According to PBE0-D3(BJ)/SMD//B3LYP-D4 with no outer waters and a literature proton hydration energy, the acid dissociation [Ga(C4H4O6)(H2O)4]⁺(aq) ⇌ [Ga(C4H3O6)(H2O)3](aq) + H2O + H⁺(aq) (ligand, in any protonation state: L-tartrate) (remark: the same calculation in ωB97M-V/SMD missed its lab check; the method's mean absolute error on like measurements is 4.1 log units) has a pKa (25 °C) of 1.0.

According to ωB97M-V/SMD//B3LYP-D4 with 12 explicit outer waters, the aqueous equilibrium [Pt(OH)3(H2O)]⁻ ⇌ [Pt(OH)4]²⁻ + H⁺ (remark: this method missed its lab check; the method's mean absolute error on like measurements is 1.6 log units) has a pKa (25 °C) of 9.8 and a standard free energy of reaction (ΔG°_r, 25 °C) of 55.7 kJ mol⁻¹.